Simulation summary

Crystal & Symmetry & System & Theory & Cell volume per atom [Å3/atom] \\
\hline
CdPb$_4$S$_2$Te$_3$ & Cm & P = 2 GPa & PET-MAD-S 1.6 (machine-learned potential) & 29.3 \\